Calculated properties

Formula & Theory & Result \\
\hline
Os/Co2/Pt2 & Quantum ESPRESSO (ultrasoft) & work function 5.88 eV; cap's work of separation 5.03 J/m² \\
MgO/MnO/CaO/Mo(100) slab (ε = −0.3%) & our DFT code (r2SCAN) & work function 2.52 eV; ordering energy 59.0 meV; film's stress -2.91 N/m; work of separation 1.92 J/m² \\
Au(100)|MgO|NiO|MgO at +0.6% strain & VASP (PBE+U) & work function 3.57 eV; ordering energy 56.1 meV; work of separation 0.401 J/m² \\
Pt(substrate)/Co₂/Rh₁/Au₁ strained by −2.5% & spin-polarised PBEsol & work function 5.28 eV; cap's work of separation 5.68 J/m² \\
Os/Co2/Re1/Cu2 at −0.8% strain & Quantum ESPRESSO (ultrasoft) & work function 4.41 eV; cap's work of separation 5.93 J/m² \\
Pd(100)|NiO|NiO at +1.2% strain & VASP (PBE+U) & work function 3.68 eV; ordering energy 62.2 meV; work of separation 0.764 J/m² \\
Ag(100)|NiO|NiO at −0.7% strain & VASP (PBE+U) & work function 3.51 eV; ordering energy 45.2 meV; work of separation 0.422 J/m² \\
Ru/Co3/Cu2 at +1.1% strain & Quantum ESPRESSO (ultrasoft) & work function 4.60 eV; cap's work of separation 3.74 J/m² \\
Pd(100)|MgO|NiO|NiO at +1.5% strain & VASP (PBE+U) & work function 3.88 eV; ordering energy 64.6 meV; film's stress -11.0 N/m; work of separation 0.723 J/m² \\
Ag(100)|MgO|NiO|MgO at −0.5% strain & VASP (PBE+U) & work function 2.95 eV; ordering energy 60.5 meV; work of separation 0.362 J/m² \\
Mo(100)|CaO|MnO at −0.3% strain & our DFT code (PBE) & work function 3.15 eV; ordering energy 59.0 meV; film's stress -6.05 N/m; work of separation 1.60 J/m² \\
Ru/Co₂/Pt₁ stack under +0.5% strain & Quantum ESPRESSO (ultrasoft) & work function 5.43 eV \\
Ir/Ni1/Co2/Pd1/Au1 at −1% strain & spin-polarised PBEsol & work function 5.25 eV \\
Pt/Ni₁/Co₃/Pt₁/Zn₁ multilayer under −2.5% strain & spin-polarised PBEsol & work function 4.58 eV \\
Ag(100)|NiO|NiO|MnO at +2% strain & our DFT code (r2SCAN) & work function 3.23 eV; ordering energy 82.2 meV; film's stress 4.71 N/m; work of separation 0.985 J/m² \\
Pt(substrate)/Co₃/Rh₁/Ag₁ strained by −2% & Quantum ESPRESSO (ultrasoft) & work function 4.74 eV; cap's work of separation 5.42 J/m² \\
Mo(100)|MgO|MnO|MnO at −2% strain & our DFT code (r2SCAN) & work function 2.34 eV; ordering energy 77.3 meV; film's stress 1.79 N/m; work of separation 2.40 J/m² \\
Ir/Co₃/Cu₁ stack & Quantum ESPRESSO (ultrasoft) & work function 4.67 eV; cap's work of separation 3.46 J/m² \\
Pt(substrate)/Co₃/Pd₁/Ag₂ strained by −0.5% & Quantum ESPRESSO (ultrasoft) & work function 4.77 eV; cap's work of separation 4.16 J/m² \\
Ag(100)|MgO|MgO|MnO at −2% strain & VASP (PBE+U) & work function 2.89 eV; ordering energy 54.3 meV; film's stress -14.6 N/m; work of separation 0.344 J/m² \\
Au(100)|MgO|MnO|MnO at +2% strain & VASP (PBE+U) & work function 3.41 eV; ordering energy 56.1 meV; film's stress -4.05 N/m; work of separation 0.508 J/m² \\
Ir(substrate)/Co₃/Cu₁/Ag₁ strained by −1.5% & Quantum ESPRESSO (ultrasoft) & work function 4.65 eV; cap's work of separation 3.85 J/m² \\
Ir/Co₃/Ru₂ stack under −1% strain & spin-polarised PBEsol & work function 5.10 eV; cap's work of separation 5.28 J/m² \\
Au(100)|NiO|NiO at −0.4% strain & our DFT code (r2SCAN) & work function 3.98 eV; ordering energy 95.7 meV; film's stress 4.84 N/m; work of separation 0.801 J/m² \\
Pd/Co₃/Re₂ stack under −1.5% strain & Quantum ESPRESSO (ultrasoft) & work function 5.38 eV; cap's work of separation 5.40 J/m² \\
Ag(100)|ZnO|NiO|ZnO at +0.7% strain & VASP (PBE+U) & work function 3.77 eV; ordering energy 51.4 meV; work of separation 0.342 J/m² \\
Rh/Co₁/Ni₂/Re₁/Ag₂ multilayer under +1.5% strain & spin-polarised PBEsol & work function 4.71 eV; cap's work of separation 6.20 J/m² \\
Pt/Co₃/Ag₁ stack under −2.5% strain & spin-polarised PBEsol & work function 4.65 eV \\
Os(substrate)/Co₂/Re₁/Ag₁ strained by −0.5% & spin-polarised PBEsol & work function 4.85 eV; cap's work of separation 6.64 J/m² \\